DFT results

HSE gives fourfold-coordinated vacancy adjacent to Sc in HfO2 at Δμ(O) = −1 eV a thermal ionization energy of the first trapped electron of 2.09 eV, a first-electron relaxation energy of 1.26 eV and an effective U of 0.435 eV.
HSE predicts that four-coordinate vacancy with Sn and Sc neighbors in Y2O3 (Δμ(O) = −2 eV) has a thermal ionization energy of the first trapped electron of 3.08 eV, an optical detrapping energy of the first captured electron of 4.63 eV and an effective U of -0.297 eV.
VASP (PBEsol, Makov-Payne) gives fourfold F in ZrO2 at Δμ(O) = −2 eV a thermal ionization energy of the first trapped electron of 0.000 eV, a first-electron relaxation energy of 0.000 eV and a binding energy of 0.000 eV.